{"formula": "CsSnI2Br perovskite", "sg": "P4/mmm", "xc": "PET-OMat-S (machine-learned potential)", "incompressibility [GPa]": 17}
{"formula": "Hf2TaC3", "sg": "Immm", "xc": "PET-OMat-S (machine-learned potential)", "incompressibility [GPa]": 257}
{"formula": "Cd4Zn2Te5S", "sg": "P1", "xc": "GGA-PBEsol", "incompressibility [GPa]": 46}
{"formula": "TaNbAsP", "sg": "Imm2", "xc": "PET-OMat-S (machine-learned potential)", "incompressibility [GPa]": 181}
{"formula": "Ga7AsSb6", "sg": "R3m", "xc": "MACE-MPA-0 (machine-learned potential)", "incompressibility [GPa]": 50}
{"formula": "Al2NP", "sg": "R3m", "xc": "r2SCAN+rVV10", "incompressibility [GPa]": 124}
{"formula": "Ca3NSb", "sg": "Pm-3m", "xc": "PET-OMat-S+D3(BJ) (machine-learned potential)", "incompressibility [GPa]": 63}
{"formula": "GaAlAsSb", "sg": "P3m1", "xc": "GGA-PBE", "incompressibility [GPa]": 54}